First-principles data

With DFT (PBEsol), we obtain for a neutral Ge-on-W antisite (GeW) (next to 2 Ge and 8 Si) in W3MoGeSi7 (I4mm) (24-atom cell, from the pure elements) (remark: doubtful: it includes the strain energy of another functional's geometry) an energy of formation of 4.79 eV.
With rSCAN, we obtain for a neutral Al-on-Sn antisite (AlSn) in AlSnN2H (P-6m2) (30-atom cell, from the pure elements) (remark: doubtful: it includes the strain energy of another functional's geometry) an energy of formation of -0.80 eV.